First-principles data

orthorhombic Ce2TeSe3 (space group Pma2) / r²SCAN+rVV10 / tellurium 5p band centre (filled states only, Fermi level at zero) -3.50 eV / electron occupation of the 4p subshell per selenium atom 4.5 / selenium 4p band centre (filled states only, Fermi level at zero) -3.30 eV
SrPtZnAl2 (space group I4mm) / DFT-r2SCAN / density of states at the Fermi level with spin-orbit coupling 0.54 per eV per atom
monoclinic TiFe2Pt8 (space group C2/m) / DFT-r2SCAN / atomic volume 14.8 A^3/atom
tetragonal Pt2PdAl (space group P4/mbm) / DFT-r2SCAN / reflectance at a wavelength of 450 nm 55 % / reflectance at a wavelength of 550 nm 58 % / reflectance at a wavelength of 633 nm 57 % / reflectance at a wavelength of 650 nm 58 %
Rh2ZrIn (space group Fm-3m) / DFT-r2SCAN / mean Bader basin volume V_Bader of Rh 19.4 Å³ / mean Bader basin volume V_Bader of Zr 12.8 Å³ / mean Bader basin volume V_Bader of In 16.1 Å³
tetragonal Rh9Ir2Pd (space group P4/mmm) / DFT-r2SCAN / mean net atomic charge of Rh from Bader analysis 0.04 e / mean net atomic charge of Ir from Bader analysis -0.15 e / mean net atomic charge of Pd from Bader analysis -0.11 e
CrFe2Ir (space group I-4m2) / DFT-r2SCAN / nearest-neighbour Cr–Fe distance 2.62 Å / nearest-neighbour Fe–Ir distance 2.62 Å
rhombohedral Ca4Te3 (space group R-3m) / r²SCAN+rVV10 / density of electronic states at εF 0.14 per eV per atom